DFT results

We ran HSE06 on an As_Si-Cl_C pair in 4H-silicon carbide (P6_3mc) (4H polytype, charge -1, spin 1/2, on the hexagonal site of C and the hexagonal site of Si, about C1 symmetry, nucleus: Cl with 2 Si at 2.12 to 2.40 Å, part of the defect, 2.4 Å from the atom with the most spin) and found that its ³⁵Cl quadrupole coupling constant is -24.0 MHz, its asymmetry parameter of the electric-field-gradient (EFG) tensor is 0.70, its Voronoi atomic spin population ρ is 0.020 electrons, its net s-electron spin within the atom's projector augmented-wave sphere is 0.002 electrons, its integrated p spin density inside the atomic PAW sphere is 0.011 electrons and its d contribution to the site's PAW-sphere spin magnetisation is 0.002 electrons.